EuRhGa in #129 | DFT (PBEsol) | formation energy per atom -0.71 eV atom⁻¹
In3BP3As in #38 | PET-MAD-S 1.6 (machine-learned potential) | formation energy per atom -0.14 eV atom⁻¹
ordered IrSn0.5Ge0.5Se4 in #2 | HSE06+D3(BJ) | formation energy per atom -0.35 eV atom⁻¹
TiNbAl2 in #123 | OFR2 | formation energy per atom -0.41 eV atom⁻¹
WZrC2 in #174 | MS-PBEl | formation energy per atom 0.06 eV atom⁻¹
ZnSnAsSb in #160 | BEEF-vdW | formation energy per atom -0.10 eV atom⁻¹
ordered Al0.75In0.25Se2 in #8 | PBEsol+D3(BJ) (remark: doubtful: it includes the strain energy of another functional's geometry) | formation energy per atom -0.56 eV atom⁻¹
ordered Sn0.5Ge0.5Se2 in #12 | optB88-vdW | formation energy per atom -0.19 eV atom⁻¹
ZrMoN in #129 | MACE-MPA-0 (machine-learned potential) | formation energy per atom -1.15 eV atom⁻¹
CsLiGeF6 in #149 | r²SCAN+D3(BJ) | formation energy per atom -2.98 eV atom⁻¹
CdSbO2Cl in P21/m | PBEsol+D3(BJ) (remark: doubtful: it includes the strain energy of another functional's geometry) | formation energy per atom -1.34 eV atom⁻¹
HgSiS in #31 | DFT (PBEsol) | formation energy per atom -0.10 eV atom⁻¹
Mg2Cd2Zn2Te5Se in C2 | DFT (r2SCAN) | formation energy per atom -0.76 eV atom⁻¹
barium hexafluorostannate (BaSnF6) in #225 | DFT (PBEsol) | formation energy per atom -3.08 eV atom⁻¹
CaScS2 in P63/mmc | DFT (PBEsol) | formation energy per atom -2.05 eV atom⁻¹
Cu2FeCl4 in #121 | hybrid DFT (HSE06) | formation energy per atom -0.92 eV atom⁻¹